Simulation summary

With r²SCAN+rVV10, we obtain for SnBiSbSe4 [R3m, rhombohedral] a computed smallest direct gap of 0.305 eV.
Calculations on diiodine pentoxide [P2_1/c, monoclinic] (biaxially strained by -3% in the (010) plane) with MACE-MPA-0 (machine-learned potential) yield an energy relative to the unstrained cell of 4.864 meV/atom and a mean in-plane stress, positive in tension of -1.618 GPa.
With PBE, we obtain for sodium oxide [Pnma, orthorhombic] (uniaxial [100] strain of +1%) (remark: doubtful) a hole mass (harmonic mean over directions) of 1.079 m_e.
Calculations on In2NP [P-4m2, tetragonal] with PBE yield a volume of 20.8 Å³ per atom.
With PET-MAD-S 1.6 (machine-learned potential), we obtain for Pb4CI4 [I4/mmm, tetragonal] a bulk modulus of 34 GPa.
Calculations on an atomically thin sheet of Sc2Se2Te (ε_biax = +0.75% in plane) with HSE03 yield a computed smallest direct gap of 1.819 eV.
Calculations on SiGe2N4 [P2_1/m, monoclinic] (biaxially strained by +3% in the (010) plane) with LDA (remark: doubtful) yield a hole mass (harmonic mean over directions) of 3.640 m_e.
Calculations on Li2FeTe2 [P-4m2, tetragonal] with WC (remark: not the ground state; doubtful: it includes the strain energy of another functional's geometry) yield a formation energy of -0.41 eV per atom.
With r2SCAN, we obtain for ordered PbZr0.5Ti0.5O3 [R3m, rhombohedral] an energy relative to the P4/mmm structure of -39.78 meV/atom.
Calculations on AsAl2BN4 [Cm, monoclinic] with PET-OMAD-S (machine-learned potential) yield a volume of 9.4 Å³ per atom.
With PBEsol, we obtain for La3Ti2N3O4 [I-4m2] (-1% uniaxial strain along [001]) a lattice constant a of 3.916 Å, a lattice constant c of 20.32 Å, a density of 6.589 g/cm³, a mean distance to the nearest neighbour of 2.123 Å, a shortest distance from N to its first shell of neighbours of 1.908 Å and a longest distance from N to its first shell of neighbours of 1.962 Å.
With WC, we obtain for PtNiSi2 [Pmc2_1, orthorhombic] (uniaxial [010] strain of -2%) (remark: doubtful: it includes the strain energy of another functional's geometry) an energy relative to the unstrained cell of 0.251 meV/atom.
Calculations on cesium hexaiodostannate double perovskite (uniaxial [001] strain of -1%) with PBEsol yield an energy relative to the unstrained cell of 0.070 meV/atom and a uniaxial stress, positive in tension of -0.072 GPa.
With PBE, we obtain for HfSnO4 [P4/mmm, tetragonal] a volume of 11.2 Å³ per atom.
With PBEsol, we obtain for HfNbNi2 [P4/mmm, tetragonal] (under an applied pressure of 3 GPa) a volume of 14.5 Å³ per atom.
With LDA, we obtain for W2SnReS8 [P3m1, trigonal] a density of states within about 0.4 eV of the Fermi level of 0.282 states/eV per atom.